Computed values

HgCdMgSe3 (P3m1, no. 156) by PET-OMat-S (machine-learned potential) → bulk elastic modulus 44 GPa
ZrNb2Si6 (C222) by PET-MAD-S 1.6 (machine-learned potential) → bulk elastic modulus 148 GPa
CaLiBi (I4/mmm) by PBEsol → bulk elastic modulus 33 GPa
ZnAgIn2Ba (I4mm, no. 107) by HSE06 → bulk elastic modulus 43 GPa
AgCa2LiF6 (R3, no. 146) by PBEsol → bulk elastic modulus 58 GPa
Pb2AlYMg (P3m1, no. 156) by PBEsol → bulk elastic modulus 52 GPa
SnAg2SrGe (Imm2, no. 44) by PET-OMat-S (machine-learned potential) → bulk elastic modulus 50 GPa
Ba2TiGeO6 (Fm-3m) by rigid-ion Morse (force field) → bulk elastic modulus 175 GPa
Pb4Si3C (P3m1, no. 156) by LDA → bulk elastic modulus 62 GPa
Sn3Zr5O16 (P1, no. 1) by PBEsol → bulk elastic modulus 213 GPa
In2CuAgS4 (I-42m, no. 121) by PET-OMat-S (machine-learned potential) → bulk elastic modulus 59 GPa
Al4GaPSb4 (R3m, no. 160) by MACE-MPA-0 (machine-learned potential) → bulk elastic modulus 57 GPa
Nb2Si3C5 (P3m1, no. 156) by MACE-MPA-0 (machine-learned potential) → bulk elastic modulus 159 GPa
RuZn2Ga (P63/mmc) by PBEsol → bulk elastic modulus 136 GPa
Sc2HfN2 (R-3m) by rVV10 → bulk elastic modulus 140 GPa
IrZrSi (Pnma, no. 62) by PET-OMAD-S (machine-learned potential) → bulk elastic modulus 193 GPa